Calculated properties

| formula | system | functional | remark | base-10 logarithm of the forward reaction rate constant in s⁻¹ at 200 °C | base-10 logarithm of the forward reaction rate constant in s⁻¹ at 300 °C | base-10 logarithm of the forward reaction rate constant in s⁻¹ at 400 °C | log10 k_b (s⁻¹ per site, unit coverages) at 300 °C |
|---|---|---|---|---|---|---|---|
| HCOOH* → COOH* + H* on Ru(0001) precovered with 1.3 dmpd nm⁻² | 1.59 nm² cell, dmpd: 2,4-dimethylpentadienyl | harmonic transition-state theory on r2SCAN+rVV10//rev-vdW-DF2 | the same calculation in rev-vdW-DF2 missed its lab check on clean surfaces' barriers; the saddle has no imaginary mode on a rigid slab | 11.0 | 11.2 | 11.4 | 2.0 |